CCSD(T)//ωB97X-D3(BJ) predicts that the gas-phase dissociative electron attachment e⁻ + AlMe3(C2H4) → AlMe3⁻ + C2H4 (remark: not checked against measurements) has a thermochemical threshold at 0 K of 0.31 eV.
RPBE//rev-vdW-DF2 predicts that the reaction SiH* → H* + Si* on Si-terminated C54-TiSi2(111) has a transition-state energy relative to the adsorbed reactant of 0.37 eV.
PBEsol gives polar orthorhombic HfO2 (space group 29) with cation-site Dy at 6.25% and compensating O vacancies on 1.56% of the O sublattice (stress-free, one quasi-random Hf30Dy2O63 cell, single domain, axis 1 the long one and 3 along the polarization as counted from fluorite) (remark: not checked against measurements) a stiffness matrix element C44 of 85 GPa, a stiffness matrix element C55 of 80 GPa and a stiffness matrix element C66 of 118 GPa.
PBE0-D3(BJ)//ωB97X-D3(BJ) (ωB97X-V for some structures) gives the gas-phase reaction WCl5 + cyclo[CH2SiH2CH2SiH2] → W(CH2SiH2CH2SiH2Cl)Cl4 (second reactant: a molecular model of a carbosilane ring of two Si; surface modeled: a low-k organosilicate) (remark: not checked against measurements; strong spin-orbit coupling is left out) an enthalpy of the doublet transition state relative to the separated reactants at 298 K of 63.8 kJ/mol.
r2SCAN+rVV10 gives a free-standing (100) film of 8 cation layers cut from tetragonal (P42/nmc) HfO2 (indexed on a 3.6 × 3.6 × 5.2 Å cell, 1×2 cell, bare) (remark: not checked against measurements; it may have no barrier to the lower form; only metastable) an effective coordination number in cation layer 7, counted from the surface with the higher vacuum level of 6.5 and an effective coordination number in cation layer 8, counted from the surface with the higher vacuum level of 5.6.
PBEsol predicts that (Si, Ce)-codoped t-HfO2 (P42/nmc) with dopants on 6.25% and 6.25% of cation sites, respectively (stress-free, one quasi-random Hf28Si2Ce2O64 cell) (remark: not checked against measurements; the tetragonal cell is distorted, and is tetragonal only on average) has a calculated bandgap (counting any defect levels) of 2.16 eV.
scalar-relativistic ωB97M-V predicts that an isolated pair of neutral Mn and Se atoms (lowest electronic state found, classical scattering by the repulsive part of the potential, by centre-of-mass energy) (remark: not checked against measurements) has a MTCS at 100 eV of 3.79 Å², a MTCS at 300 eV of 2.34 Å², a MTCS at 1000 eV of 1.22 Å² and a MTCS at 3000 eV of 0.610 Å².
ωB97M-V/C-PCM//B3LYP-D4 predicts that the aqueous cleavage of the Si-N bond of Si(NH2)3-N(SiH3)2 (a cluster model of silicon nitride) by water (helped by NH4⁺) (3 further explicit waters, etchant at 1 mol/L, associative path) (remark: this method missed its lab check) has a ΔG(INT3, adduct) vs. separated reactants at 25 °C of 17.9 kJ/mol, a ΔG_TS4 relative to the sum of the isolated reactants (transfer of 2 H, T = 25 °C) of 30.4 kJ/mol, a G_rel of the 4th intermediate (adduct, 25 °C, separated reactants as reference) of -46.3 kJ/mol, a free-energy difference at 25 °C (fifth intermediate, an adduct, minus separated reactants) of 36.5 kJ/mol, a Gibbs energy of the sixth transition state relative to the separated reactants (H transfer, 25 °C) of 39.3 kJ/mol and an INT6 adduct free energy at 25 °C referenced to infinitely separated reactants of 24.7 kJ/mol.